Computed values

BePO2N [Cc] / r²SCAN / density 2.81 g/cm³ / energy above competing phases -25 meV/atom / cohesive energy 5.61 eV/atom
tetragonal K7O2Br3 [#139] / vdW-DF-cx / density 2.54 g/cm³ / energy above competing phases -1 meV/atom
orthorhombic Al2ZnGeP4 [#31] / r2SCAN+rVV10 / density 3.26 g/cm³ / cohesive energy 3.92 eV/atom
tetragonal FeN4 [#123] / r²SCAN / density 2.84 g/cm³ / energy above competing phases 223 meV/atom / cohesive energy 4.61 eV/atom / states at Fermi level 0.09 per eV per atom
hexagonal Rh3ScB2 [#191] / r²SCAN / density 8.28 g/cm³ / energy above competing phases 21 meV/atom / cohesive energy 6.17 eV/atom / states at Fermi level 0.37 per eV per atom
monoclinic NbAlO4 / r²SCAN / density 4.33 g/cm³ / energy above competing phases -27 meV/atom / cohesive energy 6.66 eV/atom
L12 Au3Li / GGA-PBEsol / density 15.69 g/cm³ / states at Fermi level 0.30 per eV per atom
wurtzite MgS / r²SCAN / density 2.06 g/cm³ / energy above competing phases 24 meV/atom [measured: MgS (NaCl type, Fm-3m): density 2.66 g/cm³]
L12 Pd3Ti / r²SCAN / density 10.25 g/cm³ / energy above competing phases -74 meV/atom / states at Fermi level 0.32 per eV per atom
orthorhombic CeLiNH2 [#63] / r2SCAN+rVV10 / density 4.41 g/cm³ / energy above competing phases 77 meV/atom / cohesive energy 3.94 eV/atom
Cs2Au2P2S6 [C2/m] / r2SCAN+rVV10 / density 4.67 g/cm³ / energy above competing phases -20 meV/atom / cohesive energy 3.62 eV/atom
tetragonal Zn2RbAs2H [#107] / r²SCAN / density 4.76 g/cm³
rhombohedral ZnLi4P2 [#166] / r²SCAN / density 2.59 g/cm³ / energy above competing phases 65 meV/atom / cohesive energy 2.75 eV/atom
monoclinic ZnNaRbTe2 [#12] / r2SCAN+rVV10 / density 3.90 g/cm³ / energy above competing phases 62 meV/atom / cohesive energy 2.63 eV/atom
Tc3C [R-3m] / r²SCAN / density 10.46 g/cm³ / cohesive energy 6.52 eV/atom / states at Fermi level 0.785 per eV per atom
tetragonal CaGeSi [#109] / GGA-PBEsol / density 3.65 g/cm³ / states at Fermi level 0.30 per eV per atom
monoclinic SrNF [#12] / rev-vdW-DF2 / density 4.25 g/cm³ / states at Fermi level 0.26 per eV per atom
trigonal Sn3Se2S4 [#164] / r²SCAN / density 4.58 g/cm³ / energy above competing phases 12 meV/atom / cohesive energy 3.42 eV/atom
orthorhombic GaNaSeS [#46] / r2SCAN+rVV10 / density 3.99 g/cm³ / energy above competing phases 24 meV/atom / cohesive energy 3.53 eV/atom
Na2C2O4 [I41/amd] / r²SCAN / density 2.56 g/cm³ / energy above competing phases 78 meV/atom / cohesive energy 5.18 eV/atom
LaAcPt2Si2 [P-6m2] / GGA-PBEsol / density 9.99 g/cm³ / states at Fermi level 0.75 per eV per atom
Zr3Te [Pm-3m] / r²SCAN / density 7.61 g/cm³ / energy above competing phases 198 meV/atom / cohesive energy 5.21 eV/atom / states at Fermi level 1.12 per eV per atom
Cd(IO3)2 [P212121] / r2SCAN+D4 / density 5.46 g/cm³ / energy above competing phases -79 meV/atom [measured: Cd(IO3)2 (phase not stated): density 6.48 g/cm³ (298 K)]
Ti17O24S10 [C2] / r²SCAN / density 3.32 g/cm³ / energy above competing phases 29 meV/atom / cohesive energy 6.24 eV/atom
rhombohedral Bi2Se3 [R-3m] / GGA-PBEsol / density 7.69 g/cm³ [measured: density 7.704 g/cm³ (paraguanajuatite, X-ray density from synthetic cell, X-ray cell)]
Na3Cu3O2S [R-3m] / r²SCAN / density 3.72 g/cm³ / cohesive energy 3.37 eV/atom
tetragonal In5CoHo [#123] / r²SCAN / density 8.68 g/cm³ / energy above competing phases 0 meV/atom / states at Fermi level 0.33 per eV per atom
trigonal Be2PdB [#164] / r²SCAN / density 5.62 g/cm³ / energy above competing phases 363 meV/atom / cohesive energy 4.46 eV/atom / states at Fermi level 0.36 per eV per atom
rhombohedral LuRbO2 [#166] / r²SCAN / density 7.47 g/cm³ / energy above competing phases -98 meV/atom / cohesive energy 5.64 eV/atom [measured: density 7.6 g/cm³]
tetragonal Sc4NaP4 [#139] / r²SCAN / density 2.84 g/cm³ / cohesive energy 4.84 eV/atom / states at Fermi level 0.334 per eV per atom
rhombohedral TaH2 [#160] / r²SCAN / density 13.21 g/cm³ / states at Fermi level 0.27 per eV per atom
SrCuSi [P63/mmc] / r²SCAN / density 4.38 g/cm³ / energy above competing phases 22 meV/atom / cohesive energy 3.84 eV/atom / states at Fermi level 0.63 per eV per atom